{"formula": "intermetallic SrPdNiZn (11-20)", "sg": "R3m, no. 160", "case": "film 6.4 angstroms in thickness", "xc": "LDA", "DOS near E_F (about ±0.2 eV) [states/eV per atom]": 0.656}
{"formula": "intermetallic MoPd3 (11-20)", "sg": "R-3m, no. 166", "case": "film 11.0 angstroms in thickness", "xc": "HISS", "DOS near E_F (about ±0.2 eV) [states/eV per atom]": 0.597}